DFT results

r²SCAN gives S on As's site next to a vacancy of Ga in CuAu-I ordered InGaAs2 (space group P-4m2) (In and Ga in alternate (001) planes (the real alloy is mostly random), charge -2) (remark: such values missed their lab check; one k-point can split like atoms by about 0.3 eV) an initial-state As 3d binding-energy shift from the perfect crystal (mean over 2 atoms 2.9 Å from the defect's centre) of -0.97 eV, an initial-state As 3d binding-energy shift from the perfect crystal (one atom 3.1 Å from the defect's centre) of -0.96 eV, an initial-state As 3d binding-energy shift from the perfect crystal (mean over 2 atoms 4.1 Å from the defect's centre) of -0.35 eV and an initial-state As 3d binding-energy shift from the perfect crystal (one atom 5.2 Å from the defect's centre) of -0.28 eV.